Computed values

Within hybrid DFT (HSE06), NaBaLaBr6 (space group P3) (remark: without LO-TO splitting) is found to have a maximum zone-center phonon frequency (no LO-TO splitting) of 140 cm^-1. Within PET-MAD-S 1.6 (machine-learned potential), In5Sb3Se3 (space group Pmm2, no. 25) (remark: without LO-TO splitting) is found to have a maximum zone-center phonon frequency (no LO-TO splitting) of 235 cm^-1. TiWVC3 (space group P3m1, no. 156) (ε_biax = -0.5% in the (10-10) plane) was studied in DFT (r2SCAN) (remark: without LO-TO splitting), where its maximum zone-center phonon frequency (no LO-TO splitting) equals 690 cm^-1. Ta9Sn2Pb (space group C2/m, no. 12) (ε_biax = -3.6% in the (100) plane) was studied in DFT (PBEsol) (remark: without LO-TO splitting), where its maximum zone-center phonon frequency (no LO-TO splitting) equals 210 cm^-1. CsK2InCl6 (space group R3, no. 146) was studied in DFT (LDA) (remark: without LO-TO splitting), where its maximum zone-center phonon frequency (no LO-TO splitting) equals 270 cm^-1. NbMo4Si (space group Amm2, no. 38) (uniaxial [001] strain of +2%) was studied in DFT (PBEsol) (remark: without LO-TO splitting), where its maximum zone-center phonon frequency (no LO-TO splitting) equals 318 cm^-1. Within DFT (r2SCAN), Pd2AuSn2 (space group P3m1, no. 156) (at p = 3 GPa) (remark: without LO-TO splitting) is found to have a maximum zone-center phonon frequency (no LO-TO splitting) of 212 cm^-1. ordered Ba0.5Ca0.5N2 (space group C2, no. 5) (ε_biax = -2% in the (001) plane) was studied in DFT (PBEsol) (remark: without LO-TO splitting), where its maximum zone-center phonon frequency (no LO-TO splitting) equals 1602 cm^-1. YScZn2 (space group Fm-3m) was studied in DFT (r2SCAN) (remark: without LO-TO splitting), where its maximum zone-center phonon frequency (no LO-TO splitting) equals 192 cm^-1. Within MACE-MPA-0+D3(BJ) (machine-learned potential), HfS (space group I41md, no. 109) (ε_biax = -3% in the (001) plane, all other strains zero) (remark: without LO-TO splitting) is found to have a maximum zone-center phonon frequency (no LO-TO splitting) of 352 cm^-1. Cu2Ga2GeO6 (space group C2/m, no. 12) (at p = 9 GPa) was studied in DFT (r2SCAN) (remark: without LO-TO splitting), where its maximum zone-center phonon frequency (no LO-TO splitting) equals 766 cm^-1. Within hybrid DFT (HSE06), ordered Cd0.25Zn0.75Se0.5Te0.5 (space group Pm, no. 6) (remark: without LO-TO splitting) is found to have a maximum zone-center phonon frequency (no LO-TO splitting) of 206 cm^-1. Within DFT (PBEsol), YIr2Ga2 (space group I4/mmm) (remark: without LO-TO splitting) is found to have a maximum zone-center phonon frequency (no LO-TO splitting) of 276 cm^-1. ordered Mg0.25Zn0.25Cd0.5Te (space group Cm, no. 8) (ε_biax = +3% in the (010) plane, all other strains zero) was studied in DFT (r2SCAN) (remark: without LO-TO splitting), where its maximum zone-center phonon frequency (no LO-TO splitting) equals 238 cm^-1. arsenopyrite-type IrN2 (ε_biax = +2.4% in the (010) plane, all other strains zero) was studied in hybrid DFT (HSE06) (remark: without LO-TO splitting), where its maximum zone-center phonon frequency (no LO-TO splitting) equals 900 cm^-1. CaRuPdIn (space group F-43m, no. 216) was studied in DFT (r2SCAN) (remark: without LO-TO splitting), where its maximum zone-center phonon frequency (no LO-TO splitting) equals 226 cm^-1. Within DFT (r2SCAN), MnFe (space group P-6m2, no. 187) (remark: without LO-TO splitting) is found to have a maximum zone-center phonon frequency (no LO-TO splitting) of 251 cm^-1. Within SevenNet-l3i5 (machine-learned potential), Ba2CaSnTe4 (space group P2/m, no. 10) (remark: without LO-TO splitting) is found to have a maximum zone-center phonon frequency (no LO-TO splitting) of 146 cm^-1. Within hybrid DFT (HSE06), ScRh2PtB (space group P4/mmm, no. 123) (cell parameters taken from ScRh2NiB) (remark: without LO-TO splitting) is found to have a maximum zone-center phonon frequency (no LO-TO splitting) of 895 cm^-1. MgAuAl4 (space group C2/m, no. 12) was studied in HISS+SOC (remark: without LO-TO splitting), where its maximum zone-center phonon frequency (no LO-TO splitting) equals 343 cm^-1. Within GFN1-xTB (tight binding), TiMoS3Se (space group P3m1, no. 156) (remark: doubtful: it relaxed to a cell whose proportions differ from the given one's by over 8%; without LO-TO splitting) is found to have a maximum zone-center phonon frequency (no LO-TO splitting) of 360 cm^-1. GaBr2I (space group C2/m) was studied in PET-OMAD-S+D3(BJ) (machine-learned potential) (remark: without LO-TO splitting), where its maximum zone-center phonon frequency (no LO-TO splitting) equals 305 cm^-1. Ti3Sn (space group Pm-3m, no. 221) (uniaxial [111] strain of +0.5%) was studied in DFT (r2SCAN) (remark: without LO-TO splitting), where its maximum zone-center phonon frequency (no LO-TO splitting) equals 251 cm^-1. Cs2LiInF6 (space group P-3m1, no. 164) (sheared by +2.25% between the [11-20] and [0001] axes) was studied in vdW-DF-cx (remark: without LO-TO splitting), where its maximum zone-center phonon frequency (no LO-TO splitting) equals 539 cm^-1. Within PET-MAD-S 1.6 (machine-learned potential), La3SbBiAs (space group C2/c) (at 2 GPa) (remark: without LO-TO splitting) is found to have a maximum zone-center phonon frequency (no LO-TO splitting) of 147 cm^-1. Within DFT (r2SCAN), CaO2 (space group C2/c, no. 15) (ε_biax = -3% in the (001) plane) (remark: without LO-TO splitting) is found to have a maximum zone-center phonon frequency (no LO-TO splitting) of 912 cm^-1. Within DFT (r2SCAN), Cs2SnCd2Te4 (space group C2/m, no. 12) (remark: without LO-TO splitting) is found to have a maximum zone-center phonon frequency (no LO-TO splitting) of 160 cm^-1. Within PET-OMAD-S (machine-learned potential), SrPdAs (space group P63/mmc, no. 194) (remark: without LO-TO splitting) is found to have a maximum zone-center phonon frequency (no LO-TO splitting) of 232 cm^-1. TiNbV4 (space group F-43m, no. 216) was studied in MACE-MPA-0 (machine-learned potential) (remark: without LO-TO splitting), where its maximum zone-center phonon frequency (no LO-TO splitting) equals 177 cm^-1. Within hybrid DFT (HSE06), Ba2MnTeO6 (space group Fm-3m, no. 225) (remark: not the ground state; without LO-TO splitting) is found to have a maximum zone-center phonon frequency (no LO-TO splitting) of 715 cm^-1. Ba2YZrO6 (space group C2/m, no. 12) (ε_biax = +1.2% in the (001) plane) was studied in DFT (PBEsol) (remark: without LO-TO splitting), where its maximum zone-center phonon frequency (no LO-TO splitting) equals 702 cm^-1. Within hybrid DFT (HSE06), ZrTiPd (space group P4/nmm, no. 129) (ε_biax = +1.6% in the (001) plane) (remark: without LO-TO splitting) is found to have a maximum zone-center phonon frequency (no LO-TO splitting) of 296 cm^-1.